First-principles data

PBEsol gives perovskite BaZrO3 with 1 Al for Zr and 1 F for O in 8 formula units (lowest arrangement found, stress-free, space group P4, pseudocubic axes a ≤ b ≤ c, single domain at 0 K and fixed strain) (remark: the same calculation in r2SCAN+rVV10 missed its lab check; its symmetry isn't settled) an average static dielectric constant of 46.5, a static dielectric tensor component εaa of 44.6, a static κ along the b axis of 44.6 and a static dielectric tensor component εcc of 50.4.
HSE06 gives yttrium and tungsten co-doped ZrO2, monoclinic P21/c polymorph, 6.25% and 3.12% of cation sites respectively (zero stress, one Zr29Y2WO64 special quasirandom structure (SQS)) an average clamped static dielectric constant of 19.9, a smallest principal static relative permittivity, strain-clamped of 16.4, a middle eigenvalue of the static dielectric tensor at fixed strain of 20.6 and a maximum principal value of the clamped static dielectric tensor (constant strain) of 22.6.
r2SCAN+rVV10 with PBEsol's Born charges and ε∞ predicts that anatase TiO2 co-doped with 1 Ga and 1 V on Ti sites per 16 formula units (most stable configuration found, cell and ions fully relaxed, P1 symmetry, ideal anatase axes (a ≤ b), single-domain response at fixed strain, T = 0 K) (remark: this method missed its lab check; the cell is polar, so this may be a frozen ferroelectric's response) has an average static dielectric constant of 44.1, a static dielectric tensor component εaa of 53.1, a static κ along the b axis of 47.9 and a static dielectric tensor component εcc of 31.2.
HSE06 predicts that Al-doped m-Hf0.25Zr0.75O2 (P21/c), 6.25 cat% Al, with 1.56% compensating O vacancies (zero stress, one Zr23Hf7Al2O63 special quasirandom structure (SQS)) has an average clamped static dielectric constant of 18.2, a smallest principal static relative permittivity, strain-clamped of 15.6, a middle eigenvalue of the static dielectric tensor at fixed strain of 18.6 and a maximum principal value of the clamped static dielectric tensor (constant strain) of 20.3.
r2SCAN+rVV10 with PBEsol's Born charges and ε∞ predicts that perovskite SrZrO3 with 1 Al_Zr and 1 Ta_Zr substitutions in 8 formula units (most stable ordering found, relaxed to zero stress, space group P-1, pc axes ordered a ≤ b ≤ c, single domain at 0 K, clamped lattice) (remark: this method missed its lab check) has an average static dielectric constant of 43.1, a static dielectric tensor component εaa of 39.0, a static κ along the b axis of 42.5 and a static dielectric tensor component εcc of 47.9.
PBEsol gives Sr,W-codoped polar orthorhombic ZrO2 (Pca2₁) with 6.25% Sr and 6.25% W on the cation sites (zero stress, one Zr28Sr2W2O64 special quasirandom structure (SQS)) an average clamped static dielectric constant of 29.4, a clamped static relative permittivity along a (long axis) of 24.2, an εb at fixed strain (static) of 32.5 and an εcc(0) at fixed strain, c being the polar axis of 31.5.
LDA gives Sr-doped polar orthorhombic (Pca2_1) Hf0.5Zr0.5O2 with Sr on 3.12% of cation sites, compensating vacancies on 1.56% and uncompensated vacancies on 1.56% of the O sites (zero stress, one Zr16Hf15SrO62 special quasirandom structure (SQS)) (remark: not checked against measurements) an average clamped static dielectric constant of 23.9, a ⟨ε∞⟩ of 5.51, a clamped static relative permittivity along a (long axis) of 21.3, an εb at fixed strain (static) of 25.6 and an εcc(0) at fixed strain, c being the polar axis of 24.8.
LDA predicts that perovskite SrHfO3 with 1 Ge for Hf in 8 formula units (stress-free, space group P-1, pseudocubic axes a ≤ b ≤ c, single domain at 0 K and fixed strain) (remark: the same calculation in r2SCAN+rVV10 missed its lab check; functionals give different space groups) has an average static dielectric constant of 30.7, a static dielectric tensor component εaa of 31.0, a static κ along the b axis of 31.3 and a static dielectric tensor component εcc of 30.0.
LDA gives monoclinic (P21/c) ZrO2 with Sc on 12.5% of the cation sites and compensating vacancies on 3.12% of the O sites (clamped to the polar phase's (001) plane at 0% biaxial strain, in its own lowest orientation, one quasi-random Zr28Sc4O62 cell) (remark: not checked against measurements) an average clamped static dielectric constant of 18.4, a clamped out-of-plane static dielectric constant with the long axis normal to the film and the 2-fold axis in-plane of 16.1, a ⟨ε∞⟩ of 5.18, a smallest principal static relative permittivity, strain-clamped of 15.8, a middle eigenvalue of the static dielectric tensor at fixed strain of 19.3 and a maximum principal value of the clamped static dielectric tensor (constant strain) of 20.0.
r2SCAN+rVV10 with PBEsol's Born charges and ε∞ gives perovskite SrZrO3 with 1 Y_Zr and 1 Ta_Zr substitutions in 8 formula units (most stable ordering found, relaxed to zero stress, space group P-1, pc axes ordered a ≤ b ≤ c, single domain at 0 K, clamped lattice) (remark: this method missed its lab check) an average static dielectric constant of 39.4, a static dielectric tensor component εaa of 44.3, a static κ along the b axis of 42.0 and a static dielectric tensor component εcc of 32.0.
PBEsol gives Ba-doped m-HfO2 (P21/c), 6.25 cat% Ba, with 3.12% compensating O vacancies (polar-phase (111) in-plane lattice, ε∥ = 0%, this phase in its lowest-energy epitaxial orientation, single quasirandom Hf30Ba2O62 supercell) (remark: not checked against measurements; the monoclinic phase is strongly distorted) an average clamped static dielectric constant of 25.7, a static permittivity normal to the film at fixed strain, with its long axis at about 55° to the film's normal, its twofold axis at about 55° to the film's normal and the normal within its acute angle of 21.0, a ⟨ε∞⟩ of 4.88, a smallest principal static relative permittivity, strain-clamped of 17.1, a middle eigenvalue of the static dielectric tensor at fixed strain of 22.4 and a maximum principal value of the clamped static dielectric tensor (constant strain) of 37.5.
LDA gives perovskite SrHfO3 with 1 In for Hf and 1 Ta for Hf in 8 formula units (lowest arrangement found, stress-free, space group P-1, pseudocubic axes a ≤ b ≤ c, single domain at 0 K and fixed strain) (remark: the same calculation in r2SCAN+rVV10 missed its lab check) an average static dielectric constant of 28.9, a static dielectric tensor component εaa of 31.2, a static κ along the b axis of 29.1 and a static dielectric tensor component εcc of 26.3.
LDA gives tetragonal ZrO2:Sc,W (P42/nmc, 12.5% Sc and 6.25% W relative to all cations) (zero stress, one Zr26Sc4W2O64 special quasirandom structure (SQS)) (remark: the same calculation in r2SCAN+rVV10 missed its lab check) an average clamped static dielectric constant of 36.3, a smallest principal static relative permittivity, strain-clamped of 24.5, a middle eigenvalue of the static dielectric tensor at fixed strain of 37.5 and a maximum principal value of the clamped static dielectric tensor (constant strain) of 47.0.
LDA gives monoclinic (P21/c) HfO2 with Si on 6.25% of the cation sites and Sn on 6.25% of the cation sites (stress-free, one quasi-random Hf28Si2Sn2O64 cell) an average clamped static dielectric constant of 17.8, a smallest principal static relative permittivity, strain-clamped of 14.8, a middle eigenvalue of the static dielectric tensor at fixed strain of 17.5 and a maximum principal value of the clamped static dielectric tensor (constant strain) of 21.1.
r²SCAN gives polar orthorhombic (Pca21) ZrO2 with Sr on 6.25% of the cation sites and Nb on 12.5% of the cation sites (stress-free, one quasi-random Zr26Nb4Sr2O64 cell) an average clamped static dielectric constant of 31.9, a clamped static relative permittivity along a (long axis) of 23.6, an εb at fixed strain (static) of 36.2 and an εcc(0) at fixed strain, c being the polar axis of 35.8.
PBEsol predicts that monoclinic (P21/c) HfO2 with Al on 12.5% of the cation sites and Mo on 6.25% of the cation sites (stress-free, one quasi-random Hf26Al4Mo2O64 cell) has an average clamped static dielectric constant of 22.5, a smallest principal static relative permittivity, strain-clamped of 15.7, a middle eigenvalue of the static dielectric tensor at fixed strain of 20.3 and a maximum principal value of the clamped static dielectric tensor (constant strain) of 31.3.